First-principles data

Crystal & Space group & Functional & Shear modulus of elasticity [GPa] & Young's modulus E [GPa] \\
\hline
Pt$_3$LiSi$_6$ & Immm & r2SCAN & 29 & 81 \\
Sr$_2$P$_7$I & P2$_1$3 & r2SCAN & 11 & 29 \\
2H-ScCuO$_2$ & P6$_3$/mmc & r2SCAN+U & 47.4 & 128 \\
ZnB2O4 & I-4 & r2SCAN & 111 & 282 \\
Mo$_6$YbS$_8$ & R$\bar{3}$ & r2SCAN & 32 & 84 \\
MnP$_2$ & Pnnm & r2SCAN & 112 & 254 \\
Ru$_4$GdCsSi$_4$ & P4/mmm & r2SCAN & 38 & 96 \\
Hf$_2$KN$_3$ & P6$_3$/mmc & r2SCAN & 86 & 216 \\
Zn$_6$PdRh$_7$Te & P3m1 & r2SCAN & 62 & 166 \\
RePt3 & R-3m & r2SCAN & 99 & 267 \\
CsLaZnTe3 & Cmcm & r2SCAN+rVV10 & 11 & 27 \\
LiAlSiO4 & Pnma & r2SCAN & 105 & 255 \\